First-principles data

DFT (PBEsol) run on Pca2₁ HfO2 with Y on 6.25% and Nb on 6.25% of the cation sites, cell and ions relaxed to zero stress, single Hf28Y2Nb2O64 SQS cell, single-domain state, 1 along the long axis, 3 along P measured from the fluorite phase (remark: not checked against measurements) finished: elastic modulus C44 = 87 GPa, elastic modulus C55 = 88 GPa, elastic modulus C66 = 128 GPa
DFT-LDA run on polar orthorhombic (Pca21) HfO2 with Ce on 6.25% of the cation sites, stress-free, one quasi-random Hf30Ce2O64 cell, single domain, axis 1 the long one and 3 along the polarization as counted from fluorite (remark: not checked against measurements) finished: elastic modulus C44 = 93 GPa, elastic modulus C55 = 96 GPa, elastic modulus C66 = 136 GPa